CaNb2Pt2 [I4/mmm, #139]; r2SCAN+SOC; volume per atom: 20.7 Å^3/atom